tungsten molybdenum titanium carbide (WMoTiC$_3$) [P$\bar{6}$, no. 174]; AM05; formation energy -0.14 eV/atom
Ca2NF [R-3m]; PBEsol; formation energy -2.13 eV/atom
SbGa$_2$NAs$_2$ [Imm2, no. 44]; HSE06; formation energy 0.12 eV/atom
intermetallic NiCu$_2$Al$_3$ [Cmmm, no. 65]; HSE06 (remark: doubtful: it includes the strain energy of another functional's geometry); formation energy -0.39 eV/atom
SrZnO2 [P3121]; SevenNet-l3i5 (machine-learned potential); formation energy -2.08 eV/atom
ReTaS$_3$Se [P3m1, no. 156]; rVV10; formation energy -0.65 eV/atom
tantalum indium boride (Ta$_3$InB) [Pm$\bar{3}$m, no. 221]; r2SCAN; formation energy -0.01 eV/atom
intermetallic VTaRh$_6$ [P4/mmm, no. 123]; r2SCAN; formation energy -0.52 eV/atom